Q: What does r²SCAN on r²SCAN+rVV10 cells give for amorphous SiBCN with 8% H (remark: the glass is a bond-switching model)?
A: The static dielectric constant is 6.78 and the electronic dielectric constant is 3.76.

Q: What does r²SCAN on r²SCAN+rVV10 cells give for amorphous SiO2 of ordinary density, built by bond switching (remark: the glass is a bond-switching model)?
A: The static dielectric constant is 3.81 and the electronic dielectric constant is 2.13.

Task: estimate the r²SCAN on r²SCAN+rVV10 cells result for the amorphous phase of LaAlO3 (remark: a learned potential made the glass).
Answer: static dielectric constant 16.14 and electronic dielectric constant 3.48

Q: What does r²SCAN on r²SCAN+rVV10 cells give for the amorphous phase of Na2Si2O5 (remark: a learned potential made the glass)?
A: The static dielectric constant is 5.92 and the electronic dielectric constant is 2.27.